Simulation summary

When the orthorhombic TeO₂ (0 1 0) surface (space group Fdd2) (13.2 Å thin film) is calculated with r²SCAN+D4, the ionization potential is 6.1 eV.
We ran DFT-HSE06 on the rhombohedral RaRhF₆ (11-20) surface (space group R-3m) (3.8 Å thin film) and found that its theoretical band gap is 2.5 eV.
When monoclinic TaWSiC₃ (space group Cm) is calculated with PET-OMAD-S (machine-learned potential), the polycrystalline shear modulus in the Voigt-Reuss-Hill approximation is 67.13 GPa, the Young's modulus E in the Hill approximation is 183.2 GPa, the Poisson's ratio (Voigt–Reuss–Hill average) is 0.364, the polycrystalline longitudinal elastic wave velocity vl is 5.718 km s⁻¹, the S-wave velocity of the polycrystalline material is 2.642 km s⁻¹ and the Debye characteristic temperature from elastic data is 383.4 K.
When the (100) surface of Cu2AlBS4 (space group I-4) (5.1 Å film) is calculated with DFT-r2SCAN (remark: doubtful: the cells may differ in a second way, such as a distortion that only some of them made, so their differences needn't come from the stated change), the theoretical band gap is 1.3 eV.
When a (11-20) film of Pt₇Ni₂ (parent-cubic {211} orientation, thickness of about 7 Å, with replacement of the outermost platinum by gold) is calculated with DFT (LDA), the total magnetic moment per atom is 0.3 μB per atom.
When tetragonal TiCuAl₆ (space group P4/mmm) is calculated with BLYP, the D(E) averaged from about 0.4 eV below to about 0.4 eV above EF is 0.506 states/eV per atom.
When Mn substituting for Ge in Fe13Ge3 (space group Pm-3m) (1 in 6) is calculated with PET-OMat-S (machine-learned potential), the ΔE_sub is 0.4 eV.
When hexagonal Gd₂O₃ (space group P-3m1) is calculated with DFT-r2SCAN, the total magnetic moment per atom is 2.8 μB per atom.
When triclinic InGaB₂As₄ (space group P1) is calculated with DFT-HSE06, the ΔEf is 0.0 eV atom⁻¹.
When a Rh_Ti center in C54-TiSi₂ (6.25% Rh doping) is calculated with DFT-r2SCAN, the D(E) averaged from about 0.4 eV below to about 0.4 eV above EF is 0.318 states/eV per atom.
When hexagonal In₃CuAl₃Ge₂ (space group P-62m) is calculated with PET-OMat-S (machine-learned potential), the B0 is 55 GPa.
We ran DFT-r2SCAN on a Ti_Hf center (site 1 of 2) in trigonal Hf₂TaNb₃N₆ (space group P3m1) (1 out of 8) and found that its a-axis lattice constant is 3.012 Å, its unit cell dimension c is 16.59 Å, its average bond length at the dopant site (6 nearest neighbors) is 2.201 Å and its atomic volume change ΔΩ/Ω0 is -0.719 %.